Computed values

B1 magnesia by GW (G0W0 from PBE) -> calculated electronic band gap 7.21 eV; vs measured: band gap = 7.7 eV (direct, optical)
silver(I) chloride (AgCl) (P6_3mc) by PBEsol -> B0 39 GPa; vs measured: AgCl (Fm-3m): bulk modulus = 46.3 GPa (230 K, derived from single-crystal elastic constants)